Calculated properties

When Cs3TlF4 [R3m] is calculated with DFT-PBEsol, the volume is 26 Å³ per atom.